Simulation summary

Li2TaNbO6 [P4/m, no. 83] | DFT-LDA (remark: doubtful: it includes the strain energy of another functional's geometry) | ΔE_f -2.9 eV/atom
3R-MoS2 [R3m], +2.4% uniaxial strain along [11-20] | DFT (PBE) | computed E_g 0.7 eV
Zn3SeTe2 [P3m1, no. 156] | HSE06 hybrid DFT | computed E_g 1.6 eV
B2 MgSc [Pm-3m, no. 221] | rVV10 | average DOS within approximately ±0.2 eV of the Fermi level 1.260 states/eV per atom | average Fermi velocity 3.047 10⁵ m/s
CeAg2Ge2 [I4/mmm, no. 139] | r2SCAN meta-GGA | maximum spin magnetic moment on a single atom 0.905 Bohr magnetons; vs experimental value: ordered moment 1.5 μB (for Ce)
Au7Zn [P2/m, no. 10] | DFT (PBEsol) | average DOS within approximately ±0.2 eV of the Fermi level 0.289 states/eV per atom
Fe6CoNi5 [P4/mmm, no. 123] | MACE-MPA-0 (machine-learned potential) | Voigt–Reuss–Hill shear modulus 75.58 GPa | VRH Young's modulus 197.2 GPa | elastic stiffness coefficient c11 210.6 GPa | elastic stiffness coefficient c12 147.1 GPa | elastic stiffness coefficient c13 133.3 GPa | elastic stiffness coefficient c33 273.4 GPa
h-BN [P63/mmc, no. 194], initial structure: P63/mmc | GW (G₀W₀@PBE) | computed E_g 5.1 eV; vs experimental value: band gap 6.0 eV (hexagonal, direct)